[DFT-HSE06] V_O defect in amorphous In-Ga-Zn oxide, In/Ga/Zn = 10/1/1, 177-atom cell, configuration 1 (remark: a learned potential made the glass; not checked against measurements; the RPA puts such levels lower in energy): trap depth below EC of the (+2/0) level, with the energetically preferred site taken for each charge = -0.71 eV